Compound	Space group	System	Method	Remark	Highest optical phonon frequency at Γ [cm⁻¹]	lab value
YSc$_{2}$InN$_{4}$	P4mm	-	r2SCAN meta-GGA	without LO-TO splitting	622	-
hexagonal NbB$_{2}$	-	-	DFT (PBEsol)	without LO-TO splitting	810	-
MgFeF$_{4}$	Cmmm	-2.25% uniaxial strain along [001]	PET-OMat-S (machine-learned potential)	without LO-TO splitting	485	-
Ca$_{2}$ZrSnO$_{6}$	P4/mmm	-	rigid-ion Morse (force field)	without LO-TO splitting	985	-
W$_{3}$Mo$_{2}$Si$_{10}$	Fmmm	-	PET-MAD-S 1.6 (machine-learned potential)	without LO-TO splitting	443	-
β-tin Si	-	+2% biaxial strain in the (001) plane	LAK	without LO-TO splitting	303	unstrained Si (Fd-3m): highest zone-centre phonon 520 cm⁻¹ (Raman scattering)
Nb$_{2}$CN	Pmm2	+2% biaxial strain in the (100) plane	DFT (PBE)	without LO-TO splitting	565	-
GeS	-	two-dimensional structure	CHGNet 0.3.0 (machine-learned potential)	without LO-TO splitting	233	-